Calculated properties

At the r²SCAN+U level, CuCrTiO4 (space group C2/m) (remark: the magnetic order is undecided) shows a net magnetic moment μ of 0.09 μ_B/atom.